DFT results

vdW-DF2 predicts that a carbon substitutional on nitrogen (site 3 of 4) in ordered Sc₀.₈₇₅Al₀.₁₂₅N [P2/m] (1 out of 16) (remark: doubtful: it includes the strain energy of another functional's geometry) has a substitution energy of 3.59 eV.

r2SCAN+SOC gives a lead substitutional on antimony in C1 Sb2 Sc4 [I4/mmm] (1 out of 10) a density of states within about 0.4 eV of the Fermi level of 0.708 states/eV per atom.

GGA-PBEsol gives a neutral indium monovacancy (site 2 of 2) in In3 Pt1 Ti12 [P4/mmm] (32-atom supercell, referenced to the pure elements) a formation energy of 3.61 eV.

GGA-PBEsol gives Mg1 Sc2 Sn2 [P4/mbm] a bulk modulus of 70 GPa.

rMS-RPBEl predicts that C substituting for N (site 4 of 4) in TiMo7N8 [P-6m2] (12.5% C) has a density of states within about 0.4 eV of the Fermi level of 0.434 states/eV per atom.

HSE predicts that a (010) film of TiNiCu2 (about 8 Å thick (on the ordered crystal's own axes), with Pt for the outermost Cu) has a calculated band gap of 0.00 eV.

HSE12s gives a (001) slab of Ag5 Au6 Cu1 [Immm] (12.1 Å thick film) a calculated band gap of 0.00 eV.

HSE gives a (100) thin film of Ni3 Ru4 (roughly 8 Å in thickness, a {221} face of the cubic parent, outermost ruthenium substituted with iridium) a density of states within about 0.2 eV of the Fermi level of 0.822 states/eV per atom.

PBEsol+DMFT predicts that a neutral V vacancy in Ti2VCN2 [I4mm] (30-atom cell) has a largest lasting moment of a d shell in the paramagnet of 0.420 μB and a largest instantaneous moment of a d shell of 1.803 μB.

GGA-PBEsol gives a neutral lanthanum monovacancy (site 2 of 2) in La6 P5 S1 [C2/m] (supercell size: 36 atoms) a density of states within about 0.4 eV of the Fermi level of 0.243 states/eV per atom.

LDA (VWN) predicts that the (100) surface of GaP [P42/mnm] (13.3 Å film) (remark: doubtful: it includes the strain energy of another functional's geometry) has a surface energy of 0.66 J/m². Measurements on GaP (F-43m) find a surface energy of 2.6 J/m² (single crystal, (100) face, indentation bend fracture).

HSEsol gives an iodine substitutional on tellurium in ordered YTe₀.₅S₀.₅ [R3m] (1 out of 13) (remark: doubtful: the average over energy may be far from the value at the Fermi level itself, and can even change the other way) a density of states within about 0.4 eV of the Fermi level of 0.314 states/eV per atom.

GGA-PBEsol gives a neutral cobalt monovacancy (site 2 of 2) in Co4 Ni3 Pt1 [Pmma] (32-atom supercell, referenced to the pure elements) a formation energy of 1.47 eV.

SCAN+rVV10 predicts that a manganese substitutional on copper in Cu2 La1 Ni3 [P6/mmm] (1 out of 12) has a density of states within about 0.4 eV of the Fermi level of 0.646 states/eV per atom, a spin polarisation near the Fermi level of -11.24 %, a net spin moment of the cell of 5.181 μB and a largest spin moment on one atom of 3.733 μB.

GGA-PBEsol predicts that a neutral carbon monovacancy (next to 6 Ta) in C3 Hf1 Ta2 V1 [R3m] (28-atom supercell, referenced to the pure elements) has a formation energy of 0.38 eV.

HSE predicts that Ca2 Cr1 O7 P1 [Cm] (remark: doubtful) has a calculated widest gap near the Fermi level of 2.343 eV.

HSE gives a vanadium substitutional on tungsten in Ba2 O5 W1 [Pnma] (1 out of 4) (remark: doubtful: it includes the strain energy of another functional's geometry) a substitution energy of 1.85 eV.

r²SCAN predicts that neutral interstitial boron in La3 N6 W2 [I4/mmm] (33-atom supercell, referenced to the pure elements) has a formation energy of 1.15 eV.

r2SCAN+D3(BJ)-ATM gives Al3 Zn1 [P4/mmm] a volume of 15.4 Å³ per atom.

GGA-PBEsol predicts that a (112̄0) slab of Bi1 F6 In1 [R3̄] (11.7 Å thick film) has an electron affinity of 4.44 eV.

GGA-PBEsol predicts that Ag1 As1 Li2 Se4 [I4̄2m] has a bulk modulus of 36 GPa.

r²SCAN gives a (001) slab of Au3 Sn2 Sr1 [C2/m] (13.2 Å thick film) a surface energy of 0.61 J/m².

PET-OMAD-S (machine-learned potential) predicts that Mg2IrZn2 [C2/c] (remark: without LO-TO splitting) has a highest zone-center phonon of 345 cm⁻¹.

GGA-PBEsol gives Sc4O5 [I4/m] a density of states within about 0.4 eV of the Fermi level of 0.296 states/eV per atom.

DFT-LDA predicts that As2 Ba5 [P1̄] has a density of states within about 0.4 eV of the Fermi level of 0.899 states/eV per atom.

r²SCAN gives a neutral gallium monovacancy (site 1 of 2) in Al4 Ga2 In1 N7 [R3m] (supercell size: 42 atoms) a calculated widest gap near the Fermi level of 0.682 eV and a calculated gap between filled and empty levels of 0.444 eV.

SCAN gives an antimony substitutional on silicon in Hf5 Si3 [P6₃/mcm] (1 out of 12) a density of states within about 0.4 eV of the Fermi level of 0.482 states/eV per atom.

r²SCAN gives the (110) surface of Ti5CrRh4 [P4/mmm] (8.4 Å film) (remark: doubtful) a work function of 4.25 eV.

PET-OMat-S (machine-learned potential) gives a neutral silver-on-platinum antisite (next to 2 Ag, 2 Hf and 8 Pt) in Ag1 Hf1 Pt6 [P4/mmm] (32-atom supercell, referenced to the pure elements) a formation energy of 0.56 eV.

MGGAC predicts that a (101̄0) slab of Cd2 Mg1 S6 Zn3 [P31m] (17.6 Å thick film) has an electron affinity of 3.55 eV.

mTASK gives In1 P1 S3 [Immm] a calculated band gap of 2.78 eV.

r²SCAN predicts that Ir1 Ru3 [Pmmn] has a density of states within about 0.2 eV of the Fermi level of 0.803 states/eV per atom.